Q: What does hybrid DFT (HSE06) give for a Ge vacancy defect near the (001) Ge/Al2O3 interface (at a depth of 7.6 Å in the Ge from interface 1, between its upper (001) surface and Al2O3, site bound to 4 Ge) (remark: one site in one model; not converged with the cell's size; this method missed its lab check)?
A: The optical (vertical) transition level ε_opt(-1→-2) above the valence band edge of Ge is 0.27 eV, the relaxation energy after the vertical transition from charge -1 to -2 is 0.16 eV, the optical (vertical) transition level ε_opt(-2→-1) above the valence band edge of Ge is -0.05 eV, the relaxation energy after the vertical transition from charge -2 to -1 is 0.16 eV and the mass-weighted atomic displacement on charge capture or emission, ΔQ (-1/-2) is 4.0 amu^½ Å.